Simulation summary

At the r²SCAN+rVV10 on rescaled PBEsol geometries level, (0001) cleavage through a layer of substitutional Ru on Co sites in cobalt metal [P63/mmc, hexagonal] (ruthenium sheet concentration 4.78/nm², equivalent to 1 in every 4 primitive planar cells, neutral supercell, split at an interlayer distance of 1.98 Å) (remark: the same calculation in PBEsol missed its lab check) shows a segregation energy per Ru atom from the bulk to the relaxed fracture surface (negative for an embrittler) of -0.06 eV and a relative change in relaxed cleavage energy compared with the pristine crystal of -0.9 %.